First-principles data

Crystal; System; Theory; Remark; Result
AlN(0001) surface with three F atoms per four surface Al atoms; "surface F atom (bonded to Al, and to Si of the adsorbate; 0.1 Å above the adsorbate-free surface's top heavy atom) beside reacted SiMe3Cl (split into C3H9Si (on F) and Cl (on Al)), adsorption density 1.00 nm⁻²"; PBEsol ΔSCF on r2SCAN+rVV10 geometries; "its lab check passed, but had no case like this; the slab has an unscreened polarization field; the slab's own field lowers the top's lines by roughly 0.55 eV against the substrate's; other products may be lower"; F 1s BE (vs. E_vac of the adsorbate-free surface, one-point calibration to experiment) 693.07 eV
bare bixbyite In2O3(111); F atom (bonded to 2 In of the surface) of reacted F2 (split into 2 × F (on In)), coverage 0.56 per nm²; PBEsol ΔSCF on r2SCAN+rVV10 geometries; "its lab check passed, but had no case like this; other products may be lower"; F 1s BE (vs. E_vac of the adsorbate-free surface, one-point calibration to experiment) 688.82 eV
pristine GaAs (110) facet; "F atom (bonded to W; one of 6 alike) of intact adsorbed WF6, adsorption density 0.74 nm⁻²"; HSE06 ΔSCF on r2SCAN+rVV10 geometries; "its lab check passed, but had no case like this; less sure, as electrons probably drifted into a level that the hole pulls down"; F 1s BE (vs. E_vac of the adsorbate-free surface, one-point calibration to experiment) 690.07 eV
hydroxylated m-HfO2(-111) termination (per nm²: 2.3 terminal OH, 2.3 μ-OH, 2.3 H2O); F atom (bonded to Hf of the surface) of reacted NF3 (split into FNO (with O from the slab, with no bond to the surface) and 2 × F (on Hf)), adsorption density 0.76 nm⁻²; HSE06 ΔSCF on r2SCAN+rVV10 geometries; "its lab check passed, but had no case like this; other products may be lower"; F 1s BE (vs. E_vac of the adsorbate-free surface, one-point calibration to experiment) 688.50 eV
ZrO2(-111) (monoclinic, hydroxylated, bridging OH at 4.5 nm⁻²); F atom (bonded to Zr of the surface) of reacted CF2 (split into CHFO (with OH from the slab, on Zr) and F (on Zr)), adsorption density 0.75 nm⁻²; HSE06 ΔSCF on r2SCAN+rVV10 geometries; "its lab check passed, but had no case like this; other products may be lower"; F 1s BE (vs. E_vac of the adsorbate-free surface, one-point calibration to experiment) 688.36 eV
hydroxylated anatase TiO2(001), with 4.7 terminal OH per nm²; "F atom (bonded to Xe; accepting an H bond from O) of intact adsorbed XeF2, coverage 0.78 per nm²"; r2SCAN ΔSCF on r2SCAN+rVV10 geometries; "its lab check passed, but had no case like this; the real surface's full reconstruction is left out; at best metastable, as a reacted form is lower; less sure, as electrons probably drifted into a level that the hole pulls down"; F 1s BE (vs. E_vac of the adsorbate-free surface, one-point calibration to experiment) 690.62 eV
a-HfO2/a-InGa3Zn2O8 stack; "added F atom (bonded to 2 Ga at 1.84 to 2.03 Å with an angle of 136°; 1.7 Å into the amorphous InGa3Zn2O8 from the interface) at an O vacancy with added 2 F (charge 0; 1.4 Å into the amorphous InGa3Zn2O8 from the interface) in a stack"; PBEsol ΔSCF on HSE06 geometries; "atoms' shifts narrowly missed their lab check; one small model of the interface; includes a wider rearrangement of the stack"; F 1s core level to amorphous InGa3Zn2O8 VBM energy separation (calibrated to one measured peak) 683.74 eV
monoclinic HfO2(010) between Pt(111) electrodes; "added F atom (bonded to 2 Hf at 2.11 to 2.35 Å with an angle of 144°; 2.4 Å into the monoclinic HfO2(010) from the electrode's outer plane) at F on O's site (2.4 Å into the monoclinic HfO2(010) from the electrode's outer plane) in a stack"; PBEsol ΔSCF on r2SCAN geometries; "atoms' shifts narrowly missed their lab check; one small model of the interface; the oxide's binding energies are probably too high"; F 1s core-electron binding energy (CEBE) from the Fermi level, with one-line calibration to experiment 684.07 eV
H-terminated Si(111) (one H per top-layer Si atom); "F atom (in C2H2F3O2; bonded to C; one of 3 alike) of reacted CF3COOH (turned into C2H2F3O2 (with H from the slab, on Si)), adsorption density 0.87 nm⁻²"; HSE06 ΔSCF on r2SCAN+rVV10 geometries; other products may be lower; F 1s BE (vs. E_vac of the adsorbate-free surface, one-point calibration to experiment) 692.82 eV
adsorbate-free Al(111); "F atom (in F3S, which has no bond to the surface; bonded to S; F-S 1.58 Å; one of 2 alike) of reacted SF6 (split into F3S (with no bond to the surface) and 3 × F (on Al)), adsorption density 0.91 nm⁻²"; PBEsol ΔSCF on r2SCAN+rVV10 geometries; "its lab check passed, but had no case like this; other products may be lower; a charge-transfer final state, so the main line may lie higher"; EB(F 1s) (EF = 0, calibrated to one experimental line) 686.48 eV
buckled-dimer Si0.5Ge0.5(100)p(2×2) surface without adsorbates; F atom (bonded to Ge of the surface) of reacted SF6 (split into F3S (on Ge), F (on Ge) and 2 × F (on Si)), adsorption density 0.82 nm⁻²; PBEsol ΔSCF on r2SCAN+rVV10 geometries; "its lab check passed, but had no case like this; one random arrangement of the alloy; other products may be lower"; F 1s BE (vs. E_vac of the adsorbate-free surface, one-point calibration to experiment) 688.90 eV
amorphous Al2O3 on amorphous InGaZnO4; "added F atom (bonded to 1 Al at 1.81 Å and 1 Ga at 1.91 Å with an angle of 120°; 0.9 Å into the amorphous Al2O3 from the interface) at an O vacancy with added F (charge +1; 0.9 Å into the amorphous Al2O3 from the interface) in a stack"; HSE06 ΔSCF; "atoms' shifts narrowly missed their lab check; one small model of the interface; includes a wider rearrangement of the stack; atoms move off their sites"; core-level F 1s binding energy (on a scale that puts the mean O 1s line of the amorphous Al2O3 at 531 eV, calibrated to one measured line of each element) 686.63 eV
adsorbate-free Ir(111); "F atom (in F5W; bonded to W; F-W 1.89 Å) of the adsorbed product of the step WF6 → WF5* + F*, adsorption density 0.98 nm⁻²"; RPBE ΔSCF on r2SCAN+rVV10 geometries; "its lab check passed, but had no case like this; the product may have lower forms; a charge-transfer final state, so the main line may lie higher"; EB(F 1s) (EF = 0, calibrated to one experimental line) 683.24 eV